Compound & Symmetry & Theory & Electron effective mass [electron masses] \\
\hline
NaAg4Cl5 & I4/mmm & rev-vdW-DF2 & 0.29 \\
Cd2MgS2Te & I-4m2 & r²SCAN+rVV10 & 0.16 \\
C2BiSbO6 & R3m & r²SCAN+rVV10 & 0.39 \\
TlZnInI2Br4 & C2 & HSE06 hybrid DFT & 0.92 \\